Simulation summary

With HSE06 on r²SCAN geometries, we obtain for a Zn atom (bonded to 4 O at 1.92 to 1.99 Å) in amorphous ternary oxide containing gallium and zinc in a mole ratio of 1 to 1 (pristine, quenched model 5) (remark: such values missed their lab check; a learned potential made the glass) a ⁶⁷Zn NQCC (C_Q) of 20.5 MHz. With r²SCAN+rVV10//rev-vdW-DF2, we obtain for the CHCHCCHCH* + O* → CHCHCCHC* + OH* step on the (100) surface of Ir (remark: not checked against measurements) a reaction energy relative to isolated adsorbed species, without coadsorbate interactions of 0.36 eV. With r²SCAN on r²SCAN+rVV10 geometries, we obtain for a C atom (bonded to 3 H and N; one of 2 alike) of intact adsorbed AlH3(NEtMe2) on clean Cu(111) surface (adsorbed at a surface density of 1.14 × 10¹⁴ per cm²) (remark: at best metastable, as a reacted form is lower; the hole is probably overscreened in this small cell; a charge-transfer final state, so the main line may lie higher) a final-state Bader charge of C, including the core-hole charge of -0.84 e and a number of electrons gained by the adsorbate on core-hole formation from Bader analysis, which overestimates the charge transfer of 0.66. With LDA, we obtain for Zn/La co-doped SrZrO3 perovskite (1 Zn replacing Zr and 2 La replacing Sr per 8 f.u.) (stress-free P1 cell, most stable ordering found, pseudocubic frame with a ≤ b ≤ c, single-domain state at 0 K, strain held fixed) (remark: not checked against measurements; the cell is polar, so this may be a frozen ferroelectric's response) a relative permittivity εr in the a direction from the D–E chord between ±1 MV/cm of 32.8, a ΔPa at E = 1 MV/cm (stiffer polarity) of 2.78 μC/cm², a capacitive energy density at an a-axis electric field of 1 MV/cm with the stiffer polarity of 1.39 J/cm³, a ΔPa at E = 1 MV/cm (softer polarity) of 2.84 μC/cm² and a volumetric energy density on charging to 1 MV cm⁻¹ in the dielectrically softer sense along a of 1.42 J/cm³. Calculations on the third transition state in the aqueous cleavage of the Si-O bond of SiF3-OSn(OH)3 (a cluster model of a silicate of Sn) by HF2⁻ (3 further explicit waters, etchant at 1 mol/L, associative path; at this point: Si-O forms and H transfer) with ωB97M-V/SMD//B3LYP-D4 yield a WBI of the Si–O bond to the leaving group of 0.60, a net atomic charge of the silicon centre from intrinsic atomic orbitals of 2.05 e, an IAO charge on the leaving O of -0.84 e and a Wiberg bond order of the Si–O bond being formed of 0.06. Calculations on Sn dissolved in zirconium silicide ZrSi2 [Cmcm] (element-rich limits at μi = μi(pure element) or where a vacancy formation energy reaches zero, other compounds neglected) with RPBE on r²SCAN geometries (remark: not checked against measurements) yield a Zr-rich equilibrium activation enthalpy of interstitial diffusion, with its most stable site as the zero of energy of 5.80 eV and a Si-rich equilibrium activation enthalpy of interstitial diffusion, with its most stable site as the zero of energy of 4.97 eV. Calculations on the Mg–K complex (Mg_{Si}–K_{i}) in low quartz (SiO2) (ground-state structure at each charge state q) with DD-r²SCAN (remark: depends on the cell's size; not checked against measurements) yield a pressure coefficient of ε(0/-1) − EV of 41 meV/GPa and a rate of change with pressure of EC − ET for the (0/-1) level of 88 meV/GPa. With r²SCAN+rVV10, we obtain for Ni in an interstitial position in cristobalite-like GeSe2 [I-42d] a nearest-neighbor Ni-Se distance (charge state +2) of 2.40 angstrom, a nearest-neighbor Ni-Se distance (charge state +1) of 2.37 angstrom, a nearest-neighbor Ni-Se distance (charge state 0) of 2.31 angstrom and a nearest-neighbor Ni-Se distance (charge state -1) of 2.27 angstrom. With rev-vdW-DF2, we obtain for PtF6 on Si-terminated PtSi(011) (cell axes b < a < c) pre-covered with 17.7 Pt/nm² (lateral cell area: 1.58 nm²) (remark: this method missed its lab check on clean surfaces) an adsorption energy ΔE_ads (exothermic negative) of -3.71 eV. With HSE06-D3(BJ)//r²SCAN+rVV10, we obtain for the reaction Ga(NH3)2* + 3 F* → GaF3(NH3)2(g) at the added Ga atom (originally bonded to 6 F) on GaF3(01-12) carrying one additional GaF3 formula unit (A = 2.01 nm² per surface cell) (remark: not checked against measurements; a state may be metastable) an E_des of the etch product of 3.35 eV. With r²SCAN+rVV10, we obtain for a slab of Pca2_1 Hf0.5Zr0.5O2(111) in contact on both sides with the (111) surface of short-circuited platinum electrodes (6 cation planes thick, ordered alloy, fcc Pt strained to fit the film, abrupt single-domain model, polarization counted from cubic fluorite, with 1/2 O added and 1/2 H added for each outermost cation at its top interface, at the bottom electrode) (remark: this method missed its lab check; an electrode reconstructed; includes any change in the interface's bonding) a ΔφBn on switching P from pointing toward the electrode to pointing away from it of 0.14 eV and an effective screening length of the electrodes of 0.021 angstrom. Calculations on a Zn atom (bonded to 4 O; 3.39 Å from the defect) at an O vacancy holding one H (charge -1; as H on metal; the missing O was bonded to 4 In; nearest metals In at 1.7 Å, In at 2.4 Å, In at 2.5 Å, In at 2.5 Å and Zn at 2.8 Å) in amorphous In-Zn oxide (In:Zn = 2:1) with r²SCAN (remark: such values missed their lab check; a learned potential made the glass; it may ionize in a larger cell; metals trap two of the electrons, and in HSE06 such forms are almost never as stable as charge +1; includes a lasting rearrangement of the glass; the sign means little, as η is near 1) yield a ⁶⁷Zn NQCC (C_Q) of 10.3 MHz and a ηQ of 0.94.